{"compound": "LiZrS2", "space_group": "R3m, No. 160", "method": "PBEsol", "average DOS within approximately ±0.2 eV of the Fermi level [states/eV per atom]": 0.381, "⟨v_F⟩ [10⁵ m/s]": 5.165}
{"compound": "WRe2", "space_group": "Fmmm, No. 69", "method": "LDA (VWN)", "computed band-gap energy [eV]": 0.00}
{"compound": "Sr4VCr6O16", "space_group": "Imm2", "method": "PBE+U", "formation energy from the elements [eV/atom]": -2.40}
{"compound": "CsGaF4", "space_group": "I-4m2, No. 119", "method": "GW (G0W0 from PBE)", "computed band-gap energy [eV]": 9.65}
{"compound": "rock-salt SrTe", "space_group": "Fm-3m", "system": "-1.6% biaxial strain in the (001) plane", "method": "LDA", "lowest Γ-point phonon frequency excluding acoustic modes (imaginary reported as negative) [cm^-1]": 118.9}
{"compound": "VTiCN", "space_group": "R3m, No. 160", "method": "PBE", "computed band-gap energy [eV]": 0.00}
{"compound": "B2 AlIr", "method": "PET-OMAD-S (machine-learned potential)", "remark": "without LO-TO splitting", "top zone-centre optical mode [cm^-1]": 286}
{"compound": "Au4PbSiP4", "space_group": "Amm2, No. 38", "method": "vdW-DF2", "cell volume per atom [Å^3/atom]": 23.3}